Relaxed structures from a DFT study of P on As's site at the Ga core of the 90° Shockley partial in GaAs (F-43m)

They can include metastable forms and reference structures, such as a clean host or a free molecule. Learned potentials proposed many of the starting structures, and made any amorphous part.

The defect in the dipole's cell (As287Ga288P, charge -2, net moment 2 μB), relaxed in r2SCAN:
576
Lattice="19.6274 -19.6999 0.0151 21.968 19.6999 -0.0305 0 0 16.0337" pbc="T T T"
As 20.448 -16.828 0.031
Ga 22.738 -16.001 0.018
As 15.68 -13.539 0.027
As 22.627 -13.545 0.013
Ga 17.999 -12.716 0.024
As 10.982 -10.256 0.03
As 17.968 -10.253 0.015
Ga 13.314 -9.419 0.007
Ga 20.287 -9.437 0.008
As 20.32 -6.977 0.004
Ga 29.486 -6.223 -0.003
Ga 8.596 -6.113 0.023
Ga 15.7 -6.14 0.003
As 36.207 -3.756 0.011
As 8.504 -3.654 0.022
Ga 3.816 -2.869 0.031
Ga 18.186 -2.867 -0.004
As 18.527 -0.422 -0.006
As 38.211 -0.43 0.006
Ga 35.872 0.345 0.015
As 35.445 2.812 0.025
As 21.141 2.873 -0.013
Ga 37.75 3.696 0.016
Ga 16.638 3.758 -0.009
As 30.608 6.097 0.018
As 16.711 6.193 -0.005
As 23.585 6.161 -0.009
Ga 32.947 6.948 0.011
Ga 19.004 7.001 -0.009
Ga 25.919 6.971 -0.006
As 19.021 9.447 -0.002
As 25.95 9.434 -0.002
Ga 14.429 10.223 0.01
Ga 21.321 10.267 -0.006
Ga 28.277 10.258 0.009
As 14.398 12.658 0.044
As 21.282 12.719 0
As 28.249 12.724 0
Ga 16.676 13.505 -0.003
Ga 23.585 13.541 -0.002
As 23.482 15.995 -0.001
Ga 18.838 16.81 0.002
Ga 31.812 -3.006 0.126
As 3.478 -0.417 0.103
Ga 1.144 0.413 0.061
Ga 7.914 0.4 0.06
Ga 30.608 3.604 0.05
Ga 13.886 0.622 0.266
As 32.29 -0.653 0.505
Ga 11.643 0.612 1.3
Ga 12.177 -6.049 1.948
As 12.239 -3.566 1.854
As 28.736 -0.478 1.911
As 34.667 -0.519 1.942
Ga 24.325 0.421 1.918
As 10.971 2.933 1.897
Ga 8.707 7.013 1.942
As 16.987 -16.825 2.04
Ga 19.288 -15.995 2.035
As 19.173 -13.539 2.024
As 26.051 -13.509 1.989
Ga 14.471 -12.753 2.032
Ga 21.476 -12.721 2.016
As 14.466 -10.266 2.019
As 21.438 -10.265 2.009
As 28.308 -10.257 1.98
Ga 30.619 -9.499 1.989
Ga 9.819 -9.39 2.035
Ga 16.799 -9.436 2.021
Ga 23.74 -9.442 2.001
As 30.608 -7.077 1.987
As 16.837 -6.966 2.021
As 23.763 -6.989 1.997
As 9.829 -6.896 2.022
Ga 19.173 -6.153 2.01
Ga 26.067 -6.178 1.987
As 5.031 -3.672 2.042
As 19.3 -3.692 2.011
As 26.153 -3.723 1.979
Ga 21.638 -2.859 1.99
Ga 28.459 -2.935 1.976
Ga 35.104 -2.914 2.027
Ga 14.681 -2.807 1.978
As 21.965 -0.41 1.976
Ga 17.496 0.415 2.025
Ga 39.285 0.415 2.018
As 4.246 2.869 2.014
As 17.714 2.874 1.996
As 24.639 2.869 1.974
Ga 34.174 3.545 2.03
Ga 20.018 3.704 1.995
Ga 27.021 3.656 1.979
Ga 6.497 3.751 1.96
Ga 13.213 3.824 1.964
As 27.094 6.131 1.991
As 34.105 6.059 2.01
As 13.273 6.242 1.993
As 20.128 6.16 1.996
Ga 29.445 6.937 2.029
Ga 15.576 6.995 2
Ga 22.439 6.988 1.996
As 15.581 9.429 2.011
As 22.473 9.445 2.001
As 29.465 9.428 2.012
Ga 17.868 10.258 2.003
Ga 24.79 10.269 2.002
As 17.825 12.704 2.007
As 24.763 12.73 2.005
Ga 20.113 13.532 2.004
Ga 27.082 13.567 2.009
As 20.003 15.98 2.003
Ga 22.283 16.815 1.999
As 21.979 19.272 2.011
Ga 32.889 -6.26 2.083
Ga 7.35 -2.792 2.073
As 15.208 -0.397 2.056
Ga 4.668 0.421 2.087
As 31.716 2.745 2.095
As 32.859 -3.837 2.151
As 7.049 -0.337 2.211
Ga 31.019 0.35 2.293
As 11.755 -0.36 3.631
Ga 11.191 -2.749 3.916
Ga 27.641 0.387 3.892
Ga 35.816 0.384 3.943
Ga 9.86 3.802 3.927
As 9.85 6.233 3.938
As 20.444 -16.829 4.041
Ga 22.733 -16 4.036
As 15.685 -13.544 4.032
As 22.621 -13.549 4.022
Ga 18.002 -12.721 4.027
Ga 24.911 -12.727 4.009
As 10.982 -10.264 4.033
As 17.973 -10.261 4.02
As 24.866 -10.281 4.005
Ga 27.16 -9.478 3.989
Ga 13.304 -9.39 4.013
Ga 20.29 -9.444 4.013
As 20.323 -6.986 4.008
As 27.155 -7.046 3.991
As 13.322 -6.899 3.988
Ga 29.465 -6.328 3.988
Ga 22.636 -6.159 4
Ga 15.677 -6.109 4.023
Ga 8.675 -6.003 4.035
As 29.461 -3.918 3.963
As 22.751 -3.703 3.992
As 36.225 -3.742 4.036
As 15.774 -3.641 4.029
As 8.702 -3.495 4.04
Ga 3.786 -2.879 4.034
Ga 25.065 -2.879 3.98
Ga 18.155 -2.847 4.012
As 3.455 -0.423 4.035
As 25.334 -0.426 3.963
As 38.181 -0.427 4.014
Ga 1.133 0.414 4.027
Ga 14.052 0.399 4.043
Ga 20.863 0.422 4.011
As 28.154 2.816 4.005
As 35.441 2.839 4.029
As 14.285 2.873 3.953
As 21.152 2.874 3.994
As 7.577 2.998 3.998
Ga 16.58 3.69 3.995
Ga 23.49 3.7 3.984
Ga 37.758 3.694 4.009
As 16.682 6.145 4.003
As 23.599 6.163 3.993
Ga 32.946 6.937 4.015
Ga 12.14 7.022 3.995
Ga 18.981 6.973 4
Ga 25.933 6.982 3.993
As 12.132 9.447 3.997
As 19.008 9.425 4.004
As 25.973 9.453 4
Ga 14.439 10.214 4.02
Ga 21.308 10.256 4.005
Ga 28.305 10.297 4.01
As 14.418 12.64 4.048
As 21.269 12.709 4.008
As 28.309 12.782 4.006
Ga 16.683 13.515 4.018
Ga 23.571 13.533 4.006
As 23.458 15.986 4.006
Ga 18.854 16.819 4.012
As 18.514 -0.403 4.069
Ga 30.587 3.593 4.091
As 30.601 6.087 4.055
Ga 31.684 -3.042 4.156
Ga 8.08 0.61 4.297
As 31.172 -0.637 4.608
Ga 10.315 0.602 5.331
As 28.886 -0.628 5.726
Ga 28.428 -3.026 5.949
As 10.944 2.925 5.909
Ga 19.279 -16.001 6.049
As 19.166 -13.543 6.037
As 26.048 -13.508 6.028
Ga 14.509 -12.708 6.033
Ga 21.472 -12.727 6.029
As 21.432 -10.27 6.021
As 28.309 -10.262 5.993
As 14.485 -10.237 6.015
Ga 23.734 -9.451 6.01
Ga 30.611 -9.477 6.015
Ga 9.82 -9.396 6.037
Ga 16.814 -9.426 6.021
As 30.601 -7.053 6.016
As 16.851 -6.965 6.012
As 23.753 -6.999 6.006
As 9.828 -6.902 6.037
Ga 19.183 -6.153 6.011
Ga 26.057 -6.202 5.996
Ga 12.174 -6.052 6.013
As 26.124 -3.756 5.988
As 5.004 -3.701 6.028
As 19.309 -3.697 6.003
As 12.228 -3.564 6.008
Ga 21.645 -2.866 5.998
Ga 35.069 -2.904 6.028
Ga 7.309 -2.811 6.024
As 21.971 -0.418 6.006
As 34.806 -0.445 5.985
Ga 24.289 0.433 5.982
Ga 39.301 0.417 6.016
As 4.239 2.873 6.029
As 17.691 2.869 6.006
As 24.622 2.879 5.995
Ga 13.233 3.719 5.968
Ga 20.011 3.691 5.997
Ga 26.987 3.69 5.983
Ga 34.25 3.677 6.046
Ga 6.502 3.752 6.035
As 34.157 6.147 6.022
As 13.26 6.168 5.984
As 20.123 6.151 6.002
As 27.083 6.154 6.004
Ga 8.712 7.002 5.96
Ga 15.556 6.972 6.007
Ga 22.437 6.976 5.998
Ga 29.431 6.962 6.036
As 15.573 9.413 6.023
As 22.47 9.434 6.005
As 29.46 9.444 6.021
Ga 17.865 10.244 6.01
Ga 24.787 10.254 6.005
As 17.83 12.689 6.016
As 24.753 12.713 6.007
Ga 20.114 13.534 6.015
Ga 27.068 13.545 6.004
As 20.011 15.986 6.017
Ga 22.292 16.823 6.016
As 22.019 19.285 6.021
As 16.973 -16.827 6.053
Ga 32.898 -6.271 6.062
As 32.857 -3.848 6.112
Ga 14.637 -2.778 6.056
As 6.76 -0.401 6.101
Ga 4.48 0.41 6.072
Ga 17.318 0.423 6.066
As 31.913 2.822 6.102
As 14.925 -0.327 6.196
Ga 32.507 0.419 6.341
As 10.203 -0.388 7.638
Ga 27.89 0.404 7.848
Ga 10.815 -2.774 7.917
As 25.489 -0.424 7.917
Ga 9.874 3.771 7.929
As 15.68 -13.539 8.044
As 22.627 -13.544 8.034
Ga 17.999 -12.716 8.041
Ga 24.91 -12.697 8.026
As 10.982 -10.256 8.046
As 17.968 -10.253 8.031
As 24.875 -10.253 8.017
Ga 13.314 -9.419 8.023
Ga 20.287 -9.437 8.025
Ga 27.175 -9.448 7.997
As 20.32 -6.978 8.02
As 27.184 -7.007 8.002
As 13.353 -6.943 7.996
Ga 22.637 -6.155 8.011
Ga 29.486 -6.223 8.014
Ga 8.596 -6.113 8.043
Ga 15.7 -6.139 8.019
As 29.522 -3.785 7.993
As 36.207 -3.756 8.028
As 8.504 -3.655 8.046
As 15.827 -3.682 8.011
As 22.758 -3.695 8.005
Ga 3.817 -2.869 8.05
Ga 18.185 -2.866 8.012
Ga 25.079 -2.865 7.989
As 18.526 -0.421 8.012
As 38.211 -0.431 8.022
Ga 35.872 0.345 8.032
Ga 20.847 0.423 7.993
As 28.193 2.847 7.961
As 35.445 2.812 8.042
As 7.632 2.879 8.025
As 21.141 2.873 8.004
As 14.353 3.005 8.009
Ga 23.477 3.705 7.998
Ga 37.75 3.696 8.032
Ga 16.636 3.758 8.012
As 30.608 6.097 8.035
As 9.843 6.205 7.96
As 16.71 6.193 8.013
As 23.585 6.161 8.007
Ga 32.947 6.948 8.027
Ga 12.14 6.986 7.985
Ga 19.004 7.001 8.008
Ga 25.919 6.971 8.011
As 12.134 9.415 7.991
As 19.021 9.447 8.015
As 25.95 9.434 8.015
Ga 14.429 10.222 8.027
Ga 21.321 10.267 8.012
Ga 28.277 10.258 8.026
As 21.282 12.719 8.017
As 28.249 12.724 8.017
Ga 16.675 13.504 8.014
Ga 23.585 13.541 8.015
As 23.482 15.995 8.017
Ga 18.838 16.81 8.018
As 20.449 -16.828 8.057
Ga 22.739 -16 8.051
Ga 31.811 -3.006 8.143
As 3.477 -0.417 8.121
Ga 1.144 0.413 8.08
Ga 7.915 0.4 8.081
Ga 30.608 3.604 8.066
As 14.398 12.657 8.061
Ga 13.882 0.623 8.286
As 32.29 -0.653 8.522
Ga 11.64 0.613 9.322
As 12.24 -3.567 9.873
As 28.736 -0.477 9.928
Ga 24.325 0.421 9.934
As 10.956 2.93 9.923
As 19.171 -13.538 10.042
As 26.056 -13.524 10.017
Ga 14.47 -12.753 10.049
Ga 21.475 -12.72 10.035
As 14.466 -10.266 10.035
As 21.437 -10.264 10.026
As 28.308 -10.257 9.997
Ga 30.618 -9.501 10.006
Ga 16.799 -9.436 10.037
Ga 23.738 -9.438 10.021
As 30.608 -7.078 10.005
As 16.837 -6.966 10.037
As 23.762 -6.986 10.015
As 9.83 -6.898 10.04
Ga 19.173 -6.153 10.026
Ga 26.067 -6.177 10.004
Ga 12.178 -6.05 9.966
As 19.3 -3.692 10.027
As 26.153 -3.723 9.996
Ga 21.638 -2.859 10.007
Ga 28.459 -2.935 9.993
Ga 35.104 -2.915 10.044
Ga 14.681 -2.807 9.995
As 34.668 -0.519 9.959
As 21.965 -0.41 9.992
Ga 17.493 0.415 10.042
Ga 39.283 0.415 10.035
As 4.263 2.871 10.044
As 17.715 2.873 10.014
As 24.64 2.869 9.991
Ga 34.173 3.545 10.047
Ga 6.53 3.729 10.047
Ga 20.019 3.704 10.012
Ga 27.021 3.657 9.996
Ga 13.201 3.822 9.989
As 27.094 6.131 10.008
As 34.105 6.059 10.027
As 13.27 6.24 10.011
As 20.128 6.16 10.013
Ga 29.445 6.937 10.045
Ga 8.705 7.014 9.96
Ga 15.574 6.993 10.018
Ga 22.44 6.988 10.013
As 15.579 9.427 10.028
As 22.474 9.446 10.018
As 29.466 9.428 10.029
Ga 17.867 10.257 10.02
Ga 24.791 10.271 10.019
As 17.824 12.703 10.024
As 24.765 12.732 10.022
Ga 20.112 13.531 10.021
Ga 27.084 13.57 10.026
As 20.002 15.979 10.02
Ga 22.282 16.814 10.017
As 21.977 19.271 10.028
As 16.983 -16.826 10.058
Ga 19.283 -15.994 10.054
Ga 9.82 -9.392 10.052
Ga 32.888 -6.261 10.1
As 5.035 -3.667 10.06
Ga 7.353 -2.781 10.099
As 15.204 -0.397 10.075
Ga 4.666 0.422 10.106
As 31.715 2.745 10.111
As 32.859 -3.837 10.168
As 7.05 -0.322 10.236
Ga 31.019 0.35 10.31
As 11.748 -0.358 11.652
Ga 11.192 -2.748 11.934
Ga 27.641 0.387 11.909
Ga 9.808 3.79 11.947
As 15.683 -13.544 12.049
As 22.622 -13.549 12.039
Ga 18 -12.72 12.044
Ga 24.913 -12.725 12.026
As 17.971 -10.26 12.037
As 24.865 -10.279 12.021
Ga 27.159 -9.477 12.006
Ga 13.304 -9.391 12.03
Ga 20.288 -9.442 12.03
As 20.322 -6.985 12.025
As 27.155 -7.046 12.008
As 13.323 -6.9 12.005
Ga 29.465 -6.328 12.004
Ga 22.635 -6.156 12.017
Ga 15.678 -6.109 12.039
As 29.461 -3.918 11.98
As 22.75 -3.701 12.009
As 15.775 -3.642 12.046
Ga 25.065 -2.879 11.997
Ga 18.156 -2.848 12.029
As 25.335 -0.426 11.979
As 38.18 -0.428 12.031
Ga 1.131 0.413 12.044
Ga 20.864 0.422 12.027
Ga 35.816 0.384 11.96
As 28.154 2.816 12.022
As 35.438 2.838 12.045
As 14.284 2.872 11.971
As 21.154 2.874 12.01
P 7.592 3.008 12.019
Ga 16.579 3.69 12.012
Ga 23.491 3.7 12.001
Ga 37.754 3.694 12.026
As 16.681 6.145 12.019
As 9.841 6.224 11.954
As 23.6 6.163 12.01
Ga 32.947 6.936 12.032
Ga 12.133 7.014 12.012
Ga 18.981 6.972 12.017
Ga 25.934 6.982 12.01
As 12.127 9.44 12.013
As 19.008 9.425 12.021
As 25.974 9.454 12.017
Ga 14.435 10.21 12.037
Ga 21.308 10.256 12.022
Ga 28.306 10.297 12.026
As 21.269 12.709 12.025
As 28.31 12.783 12.023
Ga 16.681 13.513 12.035
Ga 23.571 13.532 12.023
As 23.458 15.985 12.023
Ga 18.853 16.818 12.028
As 20.441 -16.83 12.058
Ga 22.73 -16.002 12.053
As 10.982 -10.265 12.05
Ga 8.675 -6.004 12.052
As 36.223 -3.744 12.053
As 8.706 -3.495 12.058
Ga 3.785 -2.879 12.051
As 3.452 -0.425 12.052
As 18.515 -0.404 12.085
Ga 14.047 0.398 12.063
Ga 30.587 3.593 12.108
As 30.601 6.087 12.072
As 14.416 12.636 12.065
Ga 31.684 -3.042 12.173
Ga 8.067 0.684 12.307
As 31.173 -0.637 12.625
Ga 10.306 0.617 13.343
As 28.886 -0.628 13.743
As 10.935 2.936 13.919
As 26.052 -13.521 14.034
Ga 21.47 -12.726 14.043
As 21.431 -10.269 14.037
As 28.309 -10.261 14.01
As 14.484 -10.237 14.032
Ga 30.611 -9.478 14.032
Ga 16.814 -9.426 14.039
Ga 23.732 -9.446 14.024
As 30.601 -7.053 14.033
As 16.851 -6.965 14.029
As 23.752 -6.996 14.022
Ga 19.183 -6.153 14.028
Ga 26.057 -6.201 14.013
Ga 12.175 -6.053 14.029
As 26.124 -3.756 14.004
As 5.007 -3.696 14.044
As 19.309 -3.697 14.02
As 12.229 -3.565 14.025
Ga 28.429 -3.026 13.966
Ga 21.645 -2.866 14.016
Ga 35.069 -2.904 14.045
Ga 7.311 -2.799 14.033
As 21.972 -0.418 14.023
As 34.806 -0.445 14.002
Ga 24.289 0.433 13.999
Ga 39.3 0.416 14.032
As 4.255 2.874 14.034
As 17.694 2.869 14.021
As 24.623 2.879 14.012
Ga 6.531 3.733 13.987
Ga 13.228 3.724 13.979
Ga 20.014 3.691 14.012
Ga 26.988 3.69 14
As 34.157 6.146 14.04
As 13.26 6.17 14.001
As 20.124 6.152 14.019
As 27.083 6.154 14.021
Ga 8.71 7.004 13.974
Ga 15.556 6.973 14.024
Ga 22.438 6.977 14.015
As 15.573 9.413 14.04
As 22.471 9.435 14.022
As 29.46 9.444 14.037
Ga 17.865 10.244 14.026
Ga 24.788 10.256 14.022
As 17.829 12.689 14.032
As 24.755 12.716 14.023
Ga 20.114 13.534 14.031
Ga 27.07 13.549 14.021
As 20.01 15.986 14.034
Ga 22.291 16.822 14.032
As 22.018 19.283 14.038
As 16.969 -16.827 14.068
Ga 19.274 -16.001 14.063
As 19.165 -13.543 14.052
Ga 14.509 -12.709 14.051
Ga 9.821 -9.397 14.054
As 9.829 -6.903 14.053
Ga 32.897 -6.271 14.078
As 32.857 -3.848 14.129
Ga 14.638 -2.779 14.073
As 6.764 -0.384 14.103
Ga 4.479 0.41 14.086
Ga 17.32 0.423 14.082
As 31.912 2.822 14.119
Ga 34.249 3.677 14.063
Ga 29.432 6.962 14.053
As 14.927 -0.329 14.212
Ga 32.507 0.418 14.358
As 10.201 -0.384 15.648
Ga 10.815 -2.772 15.931
As 25.488 -0.424 15.934
Ga 27.89 0.404 15.865
Ga 9.874 3.774 15.946
Ga 24.91 -12.697 16.029
As 24.875 -10.253 16.027
Ga 27.175 -9.448 16.013
As 27.184 -7.007 16.019
As 13.353 -6.944 16.013
Ga 22.638 -6.155 16.028
As 29.522 -3.785 16.009
As 15.827 -3.683 16.028
As 22.758 -3.695 16.022
Ga 25.079 -2.865 16.006
Ga 20.848 0.423 16.01
As 28.193 2.847 15.978
As 7.633 2.879 16.005
As 14.355 3.004 16.017
Ga 23.477 3.705 16.015
As 9.843 6.208 15.974
Ga 12.14 6.988 16.002
As 12.135 9.416 16.008
